{"compound": "YRe2SiC", "space_group": "Cmcm, orthorhombic", "method": "PW91", "calculated band gap [eV]": 0.00}
{"compound": "Hf2CSi", "space_group": "Pmmn, orthorhombic", "method": "PBE", "calculated band gap [eV]": 0.00}
{"compound": "Cd2GeSiN4", "space_group": "P2_1, monoclinic", "method": "PBE", "calculated band gap [eV]": 1.41}
{"compound": "ZrNbSe2Te2", "space_group": "P2/m, monoclinic", "method": "r²SCAN+SOC", "calculated band gap [eV]": 0.00}
{"compound": "In3GaSe4", "space_group": "P3m1", "system": "+2% uniaxial strain along [11-20]", "method": "HSE06@PBE", "calculated band gap [eV]": 0.80}
{"compound": "WC-type NbN", "space_group": "P-6m2", "system": "+3% uniaxial strain along [1-100], other dimensions held", "method": "r²SCAN", "calculated band gap [eV]": 0.00, "experimental value": "unstrained NbN (δ, cubic, Fm-3m): band gap 0 eV (a metal, no gap)"}
{"compound": "TlAg2AsO4", "space_group": "I-42m", "method": "HSE06@PBE", "calculated band gap [eV]": 3.08}
{"compound": "ZrTiS4", "space_group": "P-4m2, tetragonal", "system": "under an applied pressure of 4 GPa", "method": "RPBE", "calculated band gap [eV]": 0.29}
{"compound": "Ca4SbNbS8", "space_group": "C2/m, monoclinic", "method": "PBEsol", "calculated band gap [eV]": 0.00}
{"compound": "titanium disilicide", "space_group": "Immm, orthorhombic", "method": "r²SCAN+D3(BJ)", "calculated band gap [eV]": 0.00, "experimental value": "TiSi2 (ε): band gap 0 eV (metallic, no gap)"}
{"compound": "4H-silicon carbide", "system": "initial space group P63mc", "method": "PBEsol+D3(BJ)", "calculated band gap [eV]": 2.10, "experimental value": "band gap 3.3 eV (4H, indirect)"}
{"compound": "CuAu-ordered GaAlAs2", "space_group": "P-4m2, tetragonal", "method": "GW (G0W0 from PBEsol)", "calculated band gap [eV]": 1.82}
{"compound": "Pt2TlS3", "space_group": "P-3m1", "system": "+0.75% biaxial strain in the (0001) plane", "method": "WC", "calculated band gap [eV]": 0.93}
{"compound": "PtCuAl4", "space_group": "Cmmm, orthorhombic", "system": "under an applied pressure of 3 GPa", "method": "PBEsol", "calculated band gap [eV]": 0.00}
{"compound": "ScVSe2Te2", "space_group": "P-6m2", "system": "-1% biaxial strain in the (0001) plane", "method": "LDA", "calculated band gap [eV]": 0.00}
{"compound": "PbSiC2", "space_group": "P-4m2", "system": "on the lattice of SnSiC2", "method": "HSE06@PBE", "calculated band gap [eV]": 1.89}
{"compound": "Li2CdZnF6", "space_group": "R3, rhombohedral", "system": "uniaxially strained by +1.6% along [11-20]", "method": "PBEsol", "calculated band gap [eV]": 3.77}
{"compound": "Na2Zn3Te4", "space_group": "P-43m, cubic", "method": "PBE0", "calculated band gap [eV]": 2.74}
{"compound": "GaBNAs", "space_group": "P-6m2", "system": "at 2 GPa", "method": "PBE+D3(BJ)", "calculated band gap [eV]": 0.00}
{"compound": "gamma-copper(I) iodide", "space_group": "F-43m, cubic", "system": "under an applied pressure of 4 GPa", "method": "GW (G0W0 from PBE)", "calculated band gap [eV]": 1.93, "experimental value": "CuI (F-43m) at ambient pressure: band gap 3.0 eV (approximate)"}
{"compound": "Ge3Si", "space_group": "P-4m2, tetragonal", "method": "RPBE", "calculated band gap [eV]": 0.25}
{"compound": "AlBNP", "space_group": "P3m1, trigonal", "system": "-2% isotropic strain within the (0001) plane", "method": "HSE06@PBE", "calculated band gap [eV]": 1.80}
{"compound": "niobium diboride", "space_group": "P6/mmm, hexagonal", "system": "constrained to the VB2 lattice", "method": "PBE", "calculated band gap [eV]": 0.00, "experimental value": "unstrained NbB2 (AlB2 type, P6/mmm): band gap 0 eV (a metal, no gap)"}
{"compound": "Mo", "space_group": "Im-3m", "method": "r²SCAN+SOC", "calculated band gap [eV]": 0.00, "experimental value": "band gap 0 eV (a metal, no gap)"}